Computed values

Within DFT (r2SCAN), a thin melt-quenched Ta film on CsCl-structured IrAl(110) (layer of 26 atoms per nm², mean of 2 samples, 101 Å² surface cell) (remark: a learned potential made the layer) is found to have a d(Al–Ta), mean over bonds between added atoms and substrate of 2.88 Å and a d(Ir–Ta), mean over bonds between added atoms and substrate of 2.87 Å.